First-principles data

DFT-r2SCAN gives AgAl11O17 [Cmcm] a m*_h,a of 4.2 m_e and a c-axis hole mass m_h,c of 24 m_e.

DFT-r2SCAN gives orthorhombic Ba2TaO3N [Immm, No. 71] a distance to the convex hull of 42 meV per atom, an E_coh per atom of 6.33 eV atom⁻¹, a ρ of 7.57 g/cm^3 and a ΔE_f with SOC of -2.706 eV atom⁻¹.